When one H2 molecule on free-standing graphene with a divacancy whose 4 rim atoms are replaced by O is calculated with HSE06-D3(BJ) on r²SCAN+rVV10 geometries (remark: r2SCAN+rVV10 missed its lab check on the few such cases measured), the adsorption energy at the physisorption minimum (negative for binding) is -0.073 eV. We ran HSE06-D3//r²SCAN+rVV10 on AlMe2Cl adsorbed on α-cristobalite SiO2(101) with 4.9 Si-CH3 per nm² (intact molecule, surface coverage 0.61 nm^-2) (remark: not checked against measurements) and found that its adsorption energy with respect to 1/2 (AlMe2Cl)2(g) is 0.23 eV. We ran ωB97M-V//r²SCAN+rVV10 on AlCl₃ on GaN(101̄0) (F on every top Ga, H on every top N, one each) (intact molecule, surface coverage 1.01 nm^-2) (remark: not checked against measurements; at best metastable, as a reacted form is lower in r2SCAN+rVV10) and found that its adsorption energy relative to ½ Al₂Cl₆ is -1.01 eV. When one O₂ on free-standing 1L h-BN with a ring hexavacancy (6 edge atoms, one H each) is calculated with HSE06-D3(BJ) on r²SCAN+rVV10 geometries (remark: r2SCAN+rVV10 missed its lab check on the few such cases measured; the molecule can also react with the sheet), the adsorption energy at the physisorption minimum (negative for binding) is -0.071 eV. When AlMe2Cl adsorbed on amorphous Al2O3 with 7.2 F per nm² (intact molecule, surface coverage 0.90 nm^-2) is calculated with r²SCAN+rVV10 (remark: not checked against measurements; one small patch, and a learned potential made the glass; the surface is metastable, as it has a lower form; a bond of the surface opens), the adsorption energy with respect to 1/2 (AlMe2Cl)2(g) is -1.25 eV. When Al(CH3)2Cl on mono-F-terminated Si(100)-2×1 (one F per dimer atom) (intact molecule, surface coverage 0.85 nm^-2) is calculated with ωB97M-V//r²SCAN+rVV10 (remark: not checked against measurements; at best metastable, as a reacted form is lower in r2SCAN+rVV10), the adsorption energy with respect to 1/2 (AlMe2Cl)2(g) is -0.32 eV. We ran r²SCAN+rVV10 on AlCl₃ adsorbed on Cl-terminated Ge(100)-(2×1) with one Cl per dimer atom (intact molecule, surface coverage 0.78 nm^-2) (remark: not checked against measurements) and found that its adsorption energy relative to ½ Al₂Cl₆ is -0.12 eV.